First-principles data

| compound | space group | case | functional | remark | result |
|---|---|---|---|---|---|
| Co (cobalt metal) | P63/mmc | randomly distributed B interstitials, 12.0 per 100 lattice sites, begun with parallel moments | PBEsol | from only two cells; many defects may have changed form on relaxing; a cell changed shape, which a film might not allow | smallest nearest-neighbour separation between boron atoms 1.74 Å; d_min(B–Co) 1.85 Å; smallest nearest-neighbour separation between cobalt atoms 2.19 Å |
| NiAl (nickel monoaluminide) | Pm-3m | B randomly substituted for Al, 2.8 per 100 lattice sites, or 6% of the Al sites | PBEsol | many defects may have changed form on relaxing | smallest nearest-neighbour separation between boron atoms 3.24 Å; d_min(B–Al) 2.43 Å; d_min(B–Ni) 2.00 Å; smallest nearest-neighbour separation between aluminum atoms 2.69 Å; d_min(Al–Ni) 2.29 Å; smallest nearest-neighbour separation between nickel atoms 2.48 Å |